PBEsol + Landauer transport run on Ag at the Σ3 (112)[1-10] symmetric tilt grain boundary in fcc Cu, substituting for Cu, 1.6 solute atoms per nm² (remark: the same calculation in r2SCAN missed its lab check on pure metals' clean boundaries; may not be converged) finished: specific resistance added to the clean boundary's = 0.020 fΩ m², specific resistance = 0.124 fΩ m², mean electron reflection probability = 12.3 %, Landauer conductance per area = 0.9895 ×10¹⁵ S/m²
LAK + Landauer transport run on B at the [1-10]-tilt Σ3 (112) coherent twin boundary in body-centered cubic Mo, at interstitial sites, 8.22 atoms nm⁻² of solute (remark: the same calculation in r2SCAN missed its lab check on pure metals' clean boundaries; may not be converged) finished: specific resistance added to the clean boundary's = 0.323 fΩ m², specific resistance = 1.00 fΩ m², mean electron reflection probability = 53.6 %, Landauer conductance per area = 0.5358 ×10¹⁵ S/m²
PBEsol + Landauer transport run on interstitially dissolved hydrogen at the asymmetric 70° boundary between (10 -6 -4 1) and (8 -6 -2 -9) facing planes in hcp ruthenium, site ranked 36 of 112 by stability with a machine-learned interatomic potential (1 = most stable), 0.99 solute atoms/nm² (remark: the same calculation in r2SCAN missed its lab check on pure metals' clean boundaries) finished: specific resistance added to the clean boundary's = 0.005 fΩ m², specific resistance = 0.768 fΩ m², mean electron reflection probability (incident from the (10 -6 -4 1) grain) = 51.7 %, mean electron reflection probability (incident from the (8 -6 -2 -9) grain) = 57.6 %, Landauer conductance per area = 0.7119 ×10¹⁵ S/m²